DFT results

Q: What does hybrid DFT (HSE06) give for In2CrF6 (P-1, No. 2)?
A: The max abs(m) in Cr atomic spheres is 3.13 μ_B.

Task: estimate the hybrid DFT (HSE06) result for ZnUF6 (C2/m).
Answer: max abs(m) in U atomic spheres 1.67 μ_B

Task: estimate the hybrid DFT (HSE06) result for Na3FeF6 (P2_1/c, No. 14).
Answer: max abs(m) in Fe atomic spheres 4.12 μ_B

Task: estimate the hybrid DFT (HSE06) result for Rb3Mn2SnCl9 (P-3m1, No. 164).
Answer: max abs(m) in Mn atomic spheres 4.45 μ_B